Within DD-RSH-CAM, Mg$_2$YAsO$_6$ (space group R3, No. 146) (R3 order with 100% unlike pairs) is found to have a calculated bandgap of 7.41 eV.
RhGa$_2$Al$_6$ (space group P$\bar{6}$2m, No. 189) was studied in r²SCAN+SOC, where its average DOS within approximately ±0.2 eV of the Fermi level equals 0.252 states/eV per atom.
Na$_2$LaInSe$_4$ (space group P2/m, No. 10) was studied in PET-MAD-S 1.6 (machine-learned potential), where its compression modulus equals 39 GPa.
ZnLuAlSe4 (space group I-4) (at 4 GPa) was studied in LDA, where its calculated bandgap equals 1.61 eV.
Pb$_3$Nb$_2$HfO$_9$ (space group P$\bar{3}$m1, No. 164) was studied in PBEsol+DMFT, where its largest long-lived d-shell local moment in the paramagnetic state equals 0.279 μB, its maximum instantaneous local moment of a d shell equals 1.484 μB and its effective mass enhancement equals 1.253.
CdGa4Sb4S (space group R3m) (+2.4% uniaxial strain along [11-20], other dimensions held) was studied in PBEsol, where its ΔE vs. the undeformed cell equals 4.226 meV atom⁻¹ and its uniaxial tensile stress (negative in compression) equals 2.154 GPa.
SrHg$_5$P$_4$ (space group P$\bar{3}$m1, No. 164) was studied in HSEsol, where its calculated bandgap equals 0.00 eV.
Mn2Hf3Si4 (space group C2/m) was studied in PBEsol, where its cell volume per atom equals 14.9 Å³/atom.
Y$_4$Sb$_3$Bi (space group P2/c, No. 13) was studied in HSE06, where its average DOS within approximately ±0.4 eV of the Fermi level equals 0.089 states/eV per atom.
Y$_4$Hf$_3$ (space group I4/mmm, No. 139) was studied in BEEF-vdW, where its cell volume per atom equals 27.4 Å³/atom.
Within PBEsol, Fe2Au5Si (space group Pbam) (remark: not the ground state) is found to have a net spin moment of 0.72 μB/atom.
Cd$_3$Zn$_5$Se$_4$Te$_4$ (space group R3m, No. 160) (-0.75% uniaxial strain along [0001]) was studied in PBEsol, where its ΔE vs. the undeformed cell equals 0.389 meV atom⁻¹ and its uniaxial tensile stress (negative in compression) equals -0.551 GPa.
Within PET-OMat-S (machine-learned potential), NbMoC2 (space group P-6) is found to have a polycrystalline transverse sound velocity of 4.633 km s⁻¹ and a Debye temperature derived from elastic moduli of 688.6 K.
Hf$_4$Ru$_5$In (space group P4/mmm, No. 123) was studied in HSE06, where its compression modulus equals 207 GPa.
In$_7$As$_3$Sb$_4$ (space group R3, No. 146) was studied in PBEsol+D3(BJ) (remark: doubtful: it includes the strain energy of another functional's geometry), where its E$_f$ equals -0.06 eV atom⁻¹.
Within PBEsol, SrCuOF (space group P4/nmm, No. 129) is found to have an E$_f$ of -2.07 eV atom⁻¹.
kyanite (Al2SiO5) (space group P-1) (+3% uniaxial strain along [010], other dimensions held) was studied in PBEsol, where its effective mass of electrons equals 0.40 m0.
FeGaSi (space group C2/m, No. 12) was studied in PBEsol+DMFT, where its largest long-lived d-shell local moment in the paramagnetic state equals 0.497 μB, its maximum instantaneous local moment of a d shell equals 1.725 μB and its effective mass enhancement equals 1.635.
Within AM05, GeSiO$_4$ (space group P$\bar{4}$2$_1$m, No. 113) is found to have a harmonic average of the effective mass of holes over crystal directions of 1.269 m0.
LiH$_4$PCO$_3$ (space group P2$_1$/c, No. 14) (-1.2% uniaxial strain along [010]) was studied in r²SCAN+D3(BJ)-ATM, where its ΔE vs. the undeformed cell equals 0.170 meV atom⁻¹ and its uniaxial tensile stress (negative in compression) equals -0.446 GPa.
Within HSE06, Be2Zn2STe3 (space group R3m) (+2.25% shear strain between [11-20] and [0001]) is found to have a calculated lowest direct band-gap energy E$_{dir}$ of 1.677 eV, a ΔE vs. the undeformed cell of 1.104 meV atom⁻¹ and a shear component of the stress tensor of 0.674 GPa.
Be$_2$CuScTe$_4$ (space group Ama2, No. 40) was studied in DSH, where its calculated bandgap equals 1.97 eV.
lead zirconate (space group R$\bar{3}$, No. 148) (+1.5% uniaxial strain along [0001], other dimensions held) was studied in GLLB-SC, where its calculated bandgap equals 5.10 eV.
Pb$_5$Se$_2$I$_6$ (space group C2/m, No. 12) (on the lattice of Pb5S2I6) was studied in rev-vdW-DF2, where its effective mass of electrons equals 0.44 m0.